DFT results

According to harmonic transition-state theory on rev-vdW-DF2, the reaction CO2* → CO* + O* on Ru(10-15) precovered with 8.9 O per nm² (1.35 nm² cell) (remark: this method missed its lab check on clean surfaces' barriers; the barrier may be too high, as the path starts above the reactants' lowest state; the layer rearranges into a higher form than its reference, and a lower one may exist; the search may have missed a lower arrangement of the layer) has a log10 of the forward rate coefficient in s⁻¹ at 200 °C of 1.8, a log10 of the forward rate coefficient in s⁻¹ at 300 °C of 3.5, a log10 of the forward rate coefficient in s⁻¹ at 400 °C of 4.7 and a common logarithm of the reaction probability per surface collision from the gas phase at 300 °C, layer blocking not included of -8.4.